{"formula": "Li3Zr4Ni4In3Pb", "sg": "R3m, #160", "case": "temperature: 300, bands: hse06, carriers: electrons, doping: 19", "xc": "AMSET without the carriers' screening of phonons (r²SCAN's bands fitted to HSE06's, with spin-orbit coupling)", "Seebeck coefficient with 10¹⁹ electrons per cm³ at 300 K by AMSET [μV/K]": -353, "peak power factor with electrons at 300 K by AMSET [μW/(cm K²)]": 49.5, "peak power factor with electrons at 300 K by AMSET along the best axis [μW/(cm K²)]": 49.7, "ratio of the best axis's peak power factor with electrons at 300 K by AMSET to the worst axis's at that doping": 1.0, "peak figure of merit with electrons at 300 K for an assumed lattice": 0.70}
{"formula": "Ba2ZnTeO6", "sg": "Fm-3m, #225", "case": "temperature: 300, bands: hse06, carriers: electrons, doping: 19", "xc": "AMSET (r²SCAN's bands fitted to HSE06's, with spin-orbit coupling)", "Seebeck coefficient with 10¹⁹ electrons per cm³ at 300 K by AMSET [μV/K]": -113, "peak power factor with electrons at 300 K by AMSET [μW/(cm K²)]": 3.1, "peak power factor with electrons at 300 K by AMSET along the best axis [μW/(cm K²)]": 3.1, "ratio of the best axis's peak power factor with electrons at 300 K by AMSET to the worst axis's at that doping": 1.0, "peak figure of merit with electrons at 300 K for an assumed lattice": 0.08}
{"formula": "full-Heusler Fe2TaAl", "sg": "Fm-3m", "case": "temperature: 300, bands: hse06, carriers: electrons, doping: 19", "xc": "AMSET without the carriers' screening of phonons (r²SCAN's bands fitted to HSE06's, with spin-orbit coupling)", "Seebeck coefficient with 10¹⁹ electrons per cm³ at 300 K by AMSET [μV/K]": -197, "peak power factor with electrons at 300 K by AMSET [μW/(cm K²)]": 27.8, "peak power factor with electrons at 300 K by AMSET along the best axis [μW/(cm K²)]": 27.8, "ratio of the best axis's peak power factor with electrons at 300 K by AMSET to the worst axis's at that doping": 1.0, "peak figure of merit with electrons at 300 K for an assumed lattice": 0.61}
{"formula": "Cu6HfTaTe7I", "sg": "R3m, #160", "case": "temperature: 300, bands: hse06, carriers: electrons, doping: 19", "xc": "AMSET without the carriers' screening of phonons (r²SCAN's bands fitted to HSE06's, with spin-orbit coupling)", "Seebeck coefficient with 10¹⁹ electrons per cm³ at 300 K by AMSET [μV/K]": -464, "peak power factor with electrons at 300 K by AMSET [μW/(cm K²)]": 14.5, "peak power factor with electrons at 300 K by AMSET along the best axis [μW/(cm K²)]": 15.6, "ratio of the best axis's peak power factor with electrons at 300 K by AMSET to the worst axis's at that doping": 1.1, "peak figure of merit with electrons at 300 K for an assumed lattice": 0.37}